PET-MAD-S 1.6+D3(BJ) (machine-learned potential) gives trigonal ordered Cd0.5Zn0.5O in P3m1, #156 a cell volume per atom of 13.7 Å3/atom.
PBEsol gives rhombohedral ordered In0.25Ga0.25Al0.5Sb in R3m, #160 a cell volume per atom of 30.4 Å3/atom.
PBEsol gives KSbS2 in C2/c a cell volume per atom of 28.7 Å3/atom.
PET-OMat-S (machine-learned potential) predicts that cubic Zr4CN3 in Pm-3m, #221 has a cell volume per atom of 12.4 Å3/atom.